DFT results

r2SCAN+rVV10 predicts that Fm-3m CsH(100) on Immm RbO(001), fit 2 has a work of interfacial separation of 0.121 J/m², a shortest interatomic distance across the interface of 2.95 Å and an interface dipole Δ of -0.469 eV.
r2SCAN+rVV10 predicts that Pm-3n Nb3Pt (111) on top of P21/m V2O5 (001) has a shortest interatomic distance across the interface of 1.94 Å and an interface dipole Δ of -3.27 eV.
r2SCAN+rVV10 gives P42/mnm MgF2(100) on R-3m Bi2Te3(0001) a work of interfacial separation of 0.168 J/m², a shortest interatomic distance across the interface of 3.19 Å and an interface dipole Δ of -0.0177 eV.
r2SCAN+rVV10 gives Fm-3m Au (111) on top of Pm-3m CoAl (111) a work of interfacial separation of 3.21 J/m², a shortest interatomic distance across the interface of 2.49 Å and a work function difference (film minus the substrate) of 0.739 eV.
r2SCAN+rVV10 predicts that P63/mcm Zr5Ge3 (10-10) on top of F-43m CdTe (110) has a shortest interatomic distance across the interface of 2.82 Å and an interface dipole Δ of -0.716 eV.
r²SCAN gives SnV3 (space group Cmcm, orthorhombic) a maximum local moment m_max of 1.34 μ_B, a magnetization of 0.10 T, an absolute value of the spin polarization at EF of 24 % and a min(E_non-FM) − EFM of -41 meV per magnetic atom.
HSE06 with spin–orbit coupling gives In0.5Al0.5As/Hg0.1875Cd0.8125S on Hg0.3125Cd0.6875S(110) a band offset VBM(first layer) − VBM(second layer) of 0.977 eV, a calculated bandgap of the first layer of 1.40 eV and a calculated bandgap of the second layer of 1.73 eV.
r2SCAN+rVV10 predicts that the antifluorite-structured Na2O (111)/Ag (111) interface has an interfacial separation of 2.88 Å.
r²SCAN predicts that NbZn on amorphous SiO2 (remark: a learned potential made the glass) has an EWF of 3.98 eV, a Φm,vac (separated metal slab) of 4.09 eV and an unrelaxed interfacial separation energy per unit area of 0.743 J/m².
r2SCAN+rVV10 with HSE06 band edges gives P-3m1 Ba3MgNb2O9(0001) on P42/mnm MnF2(101) a band offset VBM(film) − VBM(substrate) of -0.621 eV and a band offset CBM(film) − CBM(substrate) of -1.18 eV.
r2SCAN+rVV10 with HSE06 band edges predicts that the P-3m1 ZrSe2 (0001)/P63/mmc MoSe2 (0001) interface has a band offset VBM(film) − VBM(substrate) of -0.420 eV and a band offset CBM(film) − CBM(substrate) of -0.976 eV.
r2SCAN+rVV10 gives Fm-3m LaH2 (110) on top of F-43m AlAs (110) a shortest interatomic distance across the interface of 2.69 Å and an interface dipole Δ of -2.23 eV.
r2SCAN+rVV10 with HSE06 band edges gives R-3m LiCoO2(10-14) on Pm-3m SrTiO3(110), fit 2 a band offset VBM(film) − VBM(substrate) of 0.906 eV and a band offset CBM(film) − CBM(substrate) of 1.82 eV.
r2SCAN+rVV10 with HSE06 band edges gives a vertical In2Se3-tet/CdI2 heterostructure of monolayers a band offset CBM(top layer) − CBM(bottom layer) of -0.445 eV.
r2SCAN+rVV10 predicts that Fm-3m ThP (100) on top of Pm-3m Ti3AlC (100) has a work of interfacial separation of 2.83 J/m², a shortest interatomic distance across the interface of 2.43 Å and a work function difference (film minus the substrate) of -1.46 eV.
r2SCAN+rVV10 with HSE06 band edges predicts that Fm-3m Al(100) on Fm-3m KBr(100) (remark: this method failed a lab check: a barrier's change between two metals on one substrate) has an n-type barrier height of 2.75 eV and a p-type barrier height of 2.77 eV.
r2SCAN+rVV10 gives P6/mmm SrPd5(10-10) on Cmcm NiB(110) a work of interfacial separation of 3.76 J/m², a shortest interatomic distance across the interface of 2.18 Å and a work function difference (film minus the substrate) of 0.464 eV.
r2SCAN+rVV10 with HSE06 band edges gives the Fm-3m SrO (100)/F-43m CuI (100) interface a band offset VBM(film) − VBM(substrate) of -1.98 eV and a band offset CBM(film) − CBM(substrate) of 0.238 eV.
r2SCAN+rVV10 predicts that Fd-3m ZrW2 (110) on top of P-3m1 Ag2F (01-11) has a work of interfacial separation of 3.25 J/m², a shortest interatomic distance across the interface of 2.10 Å and a work function difference (film minus the substrate) of -0.368 eV.
a dielectric-dependent hybrid with spin–orbit coupling gives K0.5Na0.5NbO3/La0.5Y0.5LuO3 on SrSnO3(001) (remark: this method failed a lab check: barrier for electrons) a band offset CBM(second layer) − CBM(first layer) of 3.79 eV.
r²SCAN predicts that Ni2Mn (space group Immm, orthorhombic) has a magnetization M of 0.00 Bohr magnetons per atom.
r2SCAN+rVV10 gives I4/mmm TiH2 (101) on top of I41/amd GdVO4 (110) a shortest interatomic distance across the interface of 1.92 Å and an interface dipole Δ of -0.463 eV.
r2SCAN+rVV10 predicts that Fm-3m NdSe (100) on top of Pm-3m BaZrO3 (100) has a shortest interatomic distance across the interface of 2.74 Å and an interface dipole Δ of 0.782 eV.
r²SCAN gives TcTa (space group Pm-3m, cubic) a mass density of 14.52 g/cm^3, an E_hull (compound itself excluded from the hull) of -181 meV per atom, a cohesive energy (E_coh) of 7.69 eV/atom and an electronic density of states at the Fermi level N(EF) of 0.21 per eV per atom.
r2SCAN+rVV10 predicts that the HfO2 (111) (baddeleyite type)/TiN (001) interface (remark: this method failed a lab check: a work of adhesion's change between two substrates) has a wetting angle of 123 degrees.
r2SCAN+rVV10 gives the Al (100)/1L-BiOCl contact an unrelaxed separation energy per unit area of 0.232 J/m², an interfacial spacing of 3.45 Å, a WF of the contact of 4.45 eV and an E_vac(with sheet) − E_vac(without sheet) of 0.0105 eV.
r2SCAN+rVV10 with HSE06 band edges gives the Cu (110)/1L-GaSe contact (remark: this method failed a lab check: a barrier's change between two contacts, against spectra) an n-type barrier height of 0.663 eV and a p-type barrier height of 2.32 eV.
r2SCAN+rVV10 with HSE06 band edges gives P4/nmm HfSiS (001)/R-3m KErS2 (10-14) (remark: this method failed a lab check: a barrier's change between two metals on one substrate; 4f levels left out) an n-type barrier height of 2.29 eV and a p-type barrier height of 0.905 eV.
r2SCAN+rVV10 predicts that Cmcm TaB (010) on top of F-43m LiAlSi (110) (remark: this method failed a lab check: work of separation) has a work of interfacial separation of 3.70 J/m².
r2SCAN+rVV10 with HSE06 band edges predicts that the matlockite-structured LaOBr (001)/Pd (111) interface has an n-type barrier height of 1.90 eV.
r2SCAN+rVV10 predicts that Cmce Ga (001) on top of F-43m SiGe (110) (remark: this method failed a lab check: work of separation) has a work of interfacial separation of 1.56 J/m².
r2SCAN+rVV10 gives I-42d CuAlSe2 (110) on top of Fd-3m Si (110) a work of interfacial separation of 1.95 J/m², a shortest interatomic distance across the interface of 2.23 Å and an interface dipole Δ of -0.364 eV.